crystal & system & theory & remark & result \\
\hline
interface between Ni$_3$B and Ge(001) & - & r2SCAN with HSE06 band edges & this method failed its lab check & n-SBH 0.54 eV; p-SBH 0.12 eV \\
Bi$_2$MgO$_6$(110) covered by RhTe(10$\bar{1}$0) & - & r2SCAN+rVV10 & - & minimum atom–atom distance between film and substrate 1.93 angstrom; interface dipole -2.17 eV \\
Sc substituting for Ni at the NiSi(101)/Si(111) interface & sheet concentration of 1.95×10¹⁴ atoms/cm² & r2SCAN & another sort of site lies lower; a lone dopant may differ; an idealized interface; this method failed its lab check & interfacial segregation energy relative to bulk NiSi -2.02 eV; change in electron barrier height upon doping -0.13 eV \\
Fm-3m YSb(100) on P3121 B2O3(01-11) & - & r2SCAN+rVV10 & - & minimum atom–atom distance between film and substrate 2.36 angstrom; interface dipole 0.19 eV \\